| crystal | case | theory | remark | result |
|---|---|---|---|---|
| 2H-WS2:Sn (P63/mmc, [Sn] = 7.7×10²⁰ cm⁻³, 4.17% of W sites) | bulk layered crystal, periodic array of neutral dopants, at the undoped r2SCAN+rVV10 lattice, no spin-orbit coupling | TASK on r2SCAN+rVV10 geometries | not checked against measurements; its carriers are neither clearly free nor bound | conduction band edge shift ΔEc on doping (lowest split level) -0.279 eV; Bloch spectral weight of the lowest-lying level of the split CB edge 9 %; dopant-induced shift of the second-lowest CBM sublevel -0.147 eV; spectral weight of the second-lowest CBM-derived level 15 %; energy shift upon doping of the third-lowest level of the split conduction band minimum 0.006 eV; spectral weight of the third-lowest component of the split conduction band edge 34 % |
| rhenium-doped 2H-MoTe2 (P63/mmc) at a doping concentration of 1.6×10²¹ cm⁻³ (12.5% of Mo sites) | bulk layered crystal, periodic array of neutral dopants, at the undoped r2SCAN+rVV10 lattice, site symmetry mm2, no spin-orbit coupling | LAK on r2SCAN+rVV10 geometries | not checked against measurements; another form is close in energy, and other methods may prefer it | shift upon doping of the lowest component of the split minority-spin CBM -0.096 eV; minority-spin CB edge spectral weight in the lowest split component 53 %; shift of the second-lowest minority-spin CBM-derived level upon doping 0.050 eV; spectral weight of the second-lowest CBM-derived level (minority spin) 34 % |
| Si (Fd-3m) with S on 1.56% of the Si sites (7.7×10²⁰ cm⁻³) | periodic array of neutral dopants, at the undoped r2SCAN lattice, no spin-orbit coupling | r²SCAN | not checked against measurements; its carriers are neither clearly free nor bound; the conduction band edge is ill-defined | conduction band edge shift ΔEc on doping (lowest split level) -0.227 eV; Bloch spectral weight of the lowest-lying level of the split CB edge 57 %; dopant-induced shift of the second-lowest CBM sublevel 0.028 eV; spectral weight of the second-lowest CBM-derived level 18 %; energy shift upon doping of the third-lowest level of the split conduction band minimum 0.292 eV; spectral weight of the third-lowest component of the split conduction band edge 22 % |
| AlP:C (F-43m, [C] = 1.5×10²¹ cm⁻³, 6.25% of the P sublattice) | periodic array of neutral dopants, at the undoped r2SCAN lattice, no spin-orbit coupling | r²SCAN | not checked against measurements | conduction band edge shift ΔEc on doping (lowest split level) 0.058 eV; Bloch spectral weight of the lowest-lying level of the split CB edge 66 %; dopant-induced shift of the second-lowest CBM sublevel 0.230 eV; spectral weight of the second-lowest CBM-derived level 32 % |
| 3C-SiC (F-43m) with Ti on 3.12% of the C sites (1.5×10²¹ cm⁻³) | periodic array of neutral dopants, at the undoped r2SCAN lattice, site symmetry 3m, no spin-orbit coupling | r²SCAN | not checked against measurements; the conduction band edge is ill-defined | conduction band edge shift ΔEc on doping (lowest split level) -0.747 eV; Bloch spectral weight of the lowest-lying level of the split CB edge 12 %; dopant-induced shift of the second-lowest CBM sublevel -0.509 eV; spectral weight of the second-lowest CBM-derived level 20 %; energy shift upon doping of the third-lowest level of the split conduction band minimum 0.202 eV; spectral weight of the third-lowest component of the split conduction band edge 50 % |
| GaAlAs2 (P-4m2) doped with zinc to 3.4×10²⁰ cm⁻³ (3.12% of the gallium sites) | ordered alloy, periodic array of neutral dopants, at the undoped r2SCAN lattice, no spin-orbit coupling | r²SCAN | not checked against measurements | conduction band edge shift ΔEc on doping (lowest split level) 0.030 eV; Bloch spectral weight of the lowest-lying level of the split CB edge 89 %; dopant-induced shift of the second-lowest CBM sublevel 0.127 eV; spectral weight of the second-lowest CBM-derived level 9 % |
| hexagonal SiC (4H, P6₃mc) with 3.0×10²¹ Pb atoms/cm³ occupying 6.25% of the C positions | periodic array of neutral dopants, site beside 4 Si (hexagonal), at the undoped r2SCAN lattice, site symmetry 3m, no spin-orbit coupling | LAK on r2SCAN geometries | not checked against measurements; the structure may be peculiar to so small a cell; another form is close in energy, and other methods may prefer it; the doped cell is a semimetal; the conduction band edge is ill-defined | conduction band edge shift ΔEc on doping (lowest split level) -3.255 eV; Bloch spectral weight of the lowest-lying level of the split CB edge 8 %; dopant-induced shift of the second-lowest CBM sublevel -0.358 eV; spectral weight of the second-lowest CBM-derived level 15 %; energy shift upon doping of the third-lowest level of the split conduction band minimum 0.026 eV; spectral weight of the third-lowest component of the split conduction band edge 29 % |
| AlAs (F-43m) with Ge on 6.25% of the As sites (1.4×10²¹ cm⁻³) | periodic array of neutral dopants, at the undoped r2SCAN lattice, no spin-orbit coupling | LAK on r2SCAN geometries | not checked against measurements | conduction band edge shift ΔEc on doping (lowest split level) 0.068 eV; Bloch spectral weight of the lowest-lying level of the split CB edge 66 %; dopant-induced shift of the second-lowest CBM sublevel 0.108 eV; spectral weight of the second-lowest CBM-derived level 33 % |
| β-Ga2O3 (C2/m) with 4.17% Se occupancy of the Ga sublattice (N_Se = 1.6×10²¹ cm⁻³) | periodic array of neutral dopants, site beside 4 O, at the undoped r2SCAN lattice, site symmetry m, no spin-orbit coupling | HSE06 on r2SCAN geometries | not checked against measurements; another form is close in energy, and other methods may prefer it | shift upon doping of the lowest component of the split minority-spin CBM -3.221 eV; minority-spin CB edge spectral weight in the lowest split component 12 %; shift of the second-lowest minority-spin CBM-derived level upon doping 0.275 eV; spectral weight of the second-lowest CBM-derived level (minority spin) 85 % |
| heavily Pb-doped In2O3 (Ia-3) with 3.12% substitution on the In sublattice (9.5×10²⁰ cm⁻³) | periodic array of neutral dopants, site beside 6 O, at the undoped r2SCAN lattice, site symmetry 2, no spin-orbit coupling | HSE06 on r2SCAN geometries | not checked against measurements; another form is close in energy, and other methods may prefer it; its carriers are neither clearly free nor bound; the conduction band edge is ill-defined | majority-spin energy shift due to doping of the lowest-lying state of the split conduction band bottom -0.558 eV; lowest majority-spin CBM sublevel spectral weight 76 %; energy change from undoped to doped crystal for the second-lowest majority-spin sublevel of the conduction band minimum 1.058 eV; spectral weight of the second-lowest component of the split conduction band edge, spin majority 23 % |
| ZnO:Re (P63mc, [Re] = 1.2×10²¹ cm⁻³, 2.78% of Zn sites) | periodic array of neutral dopants, at the undoped r2SCAN lattice, site symmetry 1, no spin-orbit coupling | HSE06 on r2SCAN geometries | not checked against measurements; another form is close in energy, and other methods may prefer it; the conduction band edge is ill-defined | shift upon doping of the lowest component of the split minority-spin CBM -0.929 eV; minority-spin CB edge spectral weight in the lowest split component 40 %; shift of the second-lowest minority-spin CBM-derived level upon doping 0.511 eV; spectral weight of the second-lowest CBM-derived level (minority spin) 55 % |